formula, system, functional, remark, result
α-cristobalite SiO₂(101) with 4.9 Q3 silanols per nm², "etch step (*NH)(*O)2SiF + H(g) → (*O)2SiHF + *NH• (H• breaking the Si-N back bond, from the Si side; NH in place of one of the site's O neighbours), 1.63 nm^2 surface supercell", rev-vdW-DF2//r²SCAN+rVV10, not checked against measurements, energy of adsorption before the reaction step (negative if bound) -0.07 eV
a-HfO₂ with 6.7 OH/nm², "reaction O-H* + Ti(OiPr)4 → O-Ti(OiPr)3* + iPrOH (first ligand exchange), periodic surface cell, 1.19 nm²", r²SCAN+rVV10, not checked against measurements; one patch of a glass that a learned potential made, "energy of adsorption before reaction, with negative values for bound states -2.64 eV; reaction energy after desorption of the gaseous product, relative to the separated reactants -1.16 eV; energy of reaction from isolated reactants to isolated products, at the best site identified -1.73 eV; reaction energy ΔE, separated reactants → adsorbed products (before desorption) -2.38 eV; desorption energy of the volatile product 1.23 eV"
Si(111) with a single hydrogen atom chemisorbed on each first-layer silicon atom, "etch step (*Si)Si(OH)3 + HF(g) → *SiH + SiF(OH)3(g) (HF breaking the last Si-Si back bond), supercell cross-section 1.15 nm²", rev-vdW-DF2//r²SCAN+rVV10, not checked against measurements, energy change on adsorption of the intact reactant (negative if bound) -0.53 eV; relative energy of the separated products (separated reactants = 0) -1.11 eV; energy of the adsorbed products relative to the separated reactants -1.35 eV; E_des of the gaseous product 0.23 eV
"GaN(0001) 2×2 (N adatoms, H-covered)", "reaction SiH4(g) + H* → SiH3* + H2(g) (exchange with a surface group; the molecule's Si atom gives one of its own H atoms to the leaving group, and takes the surface's) at a surface N adatom, periodic surface cell, 1.05 nm²", r²SCAN+rVV10, not checked against measurements, "energy of adsorption before reaction, with negative values for bound states -0.25 eV; reaction energy after desorption of the gaseous product, relative to the separated reactants -0.50 eV"
"unpassivated, adsorbate-free Ge(001) surface, 2×1", "reaction SiH2Cl2(g) → SiHCl2* + H* (dissociative adsorption; SiHCl2 goes to the Ge atom and H to the Si atom) at the two atoms of one dimer (bare Ge and bare Si), periodic surface cell, 2.56 nm²", r²SCAN+rVV10, not checked against measurements, "energy of adsorption before reaction, with negative values for bound states -0.53 eV; overall reaction energy, from the separated reactants to the product -2.07 eV"
"fluorinated (101̄0)-oriented wurtzite ZnO, fluorine areal density 11.9×10¹⁴ cm⁻²", "ligand transfer F* + BCl3 → Cl* + BFCl2, which hands Cl to a top Zn atom (originally bonded to 4 F and 1 O), 1.34 nm^2 surface supercell", r²SCAN+rVV10, "not checked against measurements; the surface is metastable, as it has a lower form", "energy of adsorption before the reaction step (negative if bound) -1.18 eV; ΔEr from isolated reactants to desorbed products -1.14 eV; reaction energy before product desorption, relative to the separated reactants -1.57 eV; energy to desorb the gaseous product 0.43 eV"
β-Si₃N₄(101̄0) with surface group densities of 4.5 nm⁻² for NH₂ and 4.5 nm⁻² for NH, "etch step (*N)3Si(NH2) + HF(g) → (*N)3SiF + NH3(g) (HF replacing NH2, with a neighbouring group of the surface as the proton's relay), supercell cross-section 1.32 nm²", HSE06-D3(BJ)//r²SCAN+rVV10 with a CCSD(T) cluster correction, not checked against measurements, energy change on adsorption of the intact reactant (negative if bound) -0.70 eV; relative energy of the separated products (separated reactants = 0) -1.05 eV; energy of the adsorbed products relative to the separated reactants -1.42 eV; E_des of the gaseous product 0.37 eV
α-AlF3(01-12) at its fivefold site, "ligand transfer F* + SiCl2(CH3)2 → Cl* + SiFCl(CH3)2, which hands Cl to a top Al atom (originally bonded to 5 F), 1.92 nm² cell", RPBE//r²SCAN+rVV10, not checked against measurements, "energy of adsorption before the reaction step (negative if bound) 0.09 eV; reaction energy before product desorption, relative to the separated reactants 0.43 eV"
otherwise hydrogen-covered germanium (110) surface, "reaction PH3(g) → PH2* + H* (dissociative adsorption) at two bonded surface atoms (bare Ge and bare Ge), periodic surface cell, 1.36 nm²", r²SCAN+rVV10, not checked against measurements, "energy of adsorption before reaction, with negative values for bound states -0.87 eV; overall reaction energy, from the separated reactants to the product -1.65 eV"
"surface-fluorinated α-Al₂O₃(0001), 15.3 F nm⁻²", "ligand transfer F* + Hhfac → hfac* + HF, which hands hfac to a top Al atom (originally bonded to 3 O and 3 F), 1.37 nm^2 surface supercell", ωB97M-V//r²SCAN+rVV10, not checked against measurements, "energy of adsorption before the reaction step (negative if bound) -0.54 eV; ΔE_rxn (separated reactants → separated products, lowest-energy surface configuration found) 1.39 eV"
a-InGaZnO₄ with 6.9 OH/nm², "reaction O-H* + WF6 → O-WF5* + HF (first ligand exchange), periodic surface cell, 1.16 nm²", r²SCAN+rVV10, not checked against measurements; one patch of a glass that a learned potential made; other bonds change too, "energy of adsorption before reaction, with negative values for bound states -1.83 eV; reaction energy after desorption of the gaseous product, relative to the separated reactants -0.85 eV; reaction energy ΔE, separated reactants → adsorbed products (before desorption) -1.72 eV; desorption energy of the volatile product 0.87 eV"
adsorbate-free W(110), "reaction Mo(CO)6 → Mo(CO)5* + CO* (dissociative adsorption), periodic surface cell, 1.13 nm²", RPBE//r²SCAN+rVV10, not checked against measurements, "energy of adsorption before reaction, with negative values for bound states -1.79 eV; overall reaction energy, from the separated reactants to the product -2.56 eV"